With r2SCAN, we obtain for tetragonal LaMgZnGa2 in I-4m2 a ΔEf of -0.55 eV/atom.

Calculations on tetragonal NbPdCu in I4mm with r2SCAN yield a ΔEf of -0.13 eV/atom.